crystal; space group; case; method; remark; formation energy per atom [eV/atom]
Al2PAs; I-42d; -; DFT (PBEsol); -; -0.5
Nb7Ru; I4/mmm; -; PET-OMat-S (machine-learned potential); -; -0.1
Cr8Ru; I4/mmm; -; DFT-LDA; doubtful: it includes the strain energy of another functional's geometry; 0.1
Si2Te2I; P-1; sheet, 1 layer; PET-OMAD-S+D3(BJ) (machine-learned potential); -; 0.0
MgBiO3; R3; -; LAK; doubtful: it includes the strain energy of another functional's geometry; -1.8
V2WFe; Fm-3m; -; MACE-MPA-0 (machine-learned potential); -; -0.1
Mg2ZnHgTe4; Pm; -; DFT (PBEsol); -; -0.5
BaCaAu2As2; P-3m1; -; MS1; doubtful: it includes the strain energy of another functional's geometry; -1.0
Ni2Ag2In5Bi; P3m1; -; optPBE-vdW; doubtful: it includes the strain energy of another functional's geometry; 0.0
RbNbI4Cl2; P-1; -; AM05; doubtful: it includes the strain energy of another functional's geometry; -1.0
Sc4TiSb5; I4/mmm; -; vdW-DF2; doubtful: it includes the strain energy of another functional's geometry; -0.7
Sc2IrRu3As4; C222; -; SevenNet-0 (machine-learned potential); -; -0.6